Calculations on a surface Mo atom (bonded to O and 10 Mo, and to F of the adsorbate; 1.1 Å below the adsorbate-free surface's top heavy atom) beside intact adsorbed HfF4 on Mo(110), with half a layer of O in threefold hollows (2×1) (coverage 0.89 per nm²) with RPBE ΔSCF on r²SCAN+rVV10 geometries (remark: its lab check passed, but had no case like this) yield a core-level Mo 3d5/2 binding energy (from the Fermi level, calibrated to one measured line) of 228.09 eV and a core-level Mo 3d5/2 binding-energy shift (relative to the substrate's own line) of 0.19 eV.